Cl2F4Sr3 (space group I4/mmm), anion: Cl
functional: r2SCAN+rVV10
hydrolysis energy (forming HCl): 1.13 eV per H₂O